Calculated properties

HSE06 predicts that palladium monotelluride (PdTe) [#186] (remark: doubtful: it relaxed to a cell whose proportions differ from the given one's by over 8%) has a D(E) averaged from about 0.2 eV below to about 0.2 eV above EF of 0.624 states/eV per atom, a mean Fermi velocity ⟨vF⟩ of 6.834 10⁵ m/s and an energy relative to the P63/mmc phase of 250.4 meV/atom.

N12 predicts that Cr4 Ga1 [#87] has a D(E) averaged from about 0.2 eV below to about 0.2 eV above EF of 1.016 states/eV per atom.